Simulation summary

We ran HSE06 with spin–orbit coupling on holes in CaCO3 (space group P321) and found that its maximum power factor divided by relaxation time at 300 K is 22 ×10¹⁰ W/(m K² s), its maximum power factor divided by relaxation time at 600 K is 33 ×10¹⁰ W/(m K² s) and its maximum power factor divided by relaxation time at 900 K is 33 ×10¹⁰ W/(m K² s).
When MnGaAlSe$_4$ (space group I$\bar{4}$) is calculated with r²SCAN+rVV10, the E$_{form}$ is -0.88 eV/atom.